Calculated properties

With a mean-field microkinetic model on optB88-vdW//rev-vdW-DF2 (worse than guessing on published processes), we obtain for Mo deposition on Mo(110) by thermal ALD (first pulse Mo((CH3)3CN)2(N(CH3)2)2, second pulse Al(CH3)3) (doses: 10 Pa for 2 s then 100 Pa for 10 s, with 5 s purges) (remark: this model missed its lab check; the model has no sink for the precursor's carbon, so any that stays limits growth; saturation is unsure, as dense layers rebuild the surface; no growth of Mo, with solid C favoured; that may be false, as this functional puts deposition too far uphill) a net GPC (Mo, 100 °C) of 0.00 atoms/nm², a net GPC (Mo, 200 °C) of 0.00 atoms/nm², a net GPC (Mo, 300 °C) of 0.00 atoms/nm² and a net GPC (Mo, 400 °C) of 0.00 atoms/nm².

Calculations on thermally activated atomic layer deposition of Mo3Si on the Si termination of Mo3Si(110) by alternating exposure to Mo[N(CH3)2]4 and then SiH4 (doses: 10 Pa for 2 s then 100 Pa for 10 s, with 5 s purges) with a mean-field microkinetic model on RPBE//rev-vdW-DF2 (worse than guessing on published processes) (remark: this model missed its lab check; growth from the precursor alone may be false; the model has no sink for the precursor's carbon, so any that stays limits growth; saturation is unsure, as dense layers rebuild the surface; no growth of Mo3Si; that may be false, as this functional puts deposition too far uphill) yield a net GPC (Mo, 400 °C) of 0.00 atoms/nm² and a net GPC (Si, 400 °C) of 0.00 atoms/nm².

With a mean-field microkinetic model on optB88-vdW//rev-vdW-DF2 (worse than guessing on published processes), we obtain for thermal ALD of MoSi2 on Si-terminated tetragonal MoSi2(112) from MoH2Cp2, then SiH3N(CH3)2 (doses: 10 Pa for 2 s then 100 Pa for 10 s, with 5 s purges) (remark: this model missed its lab check; growth from the precursor alone may be false; the model has no sink for the precursor's carbon, so any that stays limits growth; saturation is unsure, as dense layers rebuild the surface; no growth of MoSi2, with solid SiC favoured; that may be false, as this functional puts deposition too far uphill) a net GPC (Mo, 300 °C) of 0.00 atoms/nm², a net GPC (Si, 300 °C) of 0.00 atoms/nm², a net GPC (Mo, 400 °C) of 0.00 atoms/nm² and a net GPC (Si, 400 °C) of 0.00 atoms/nm².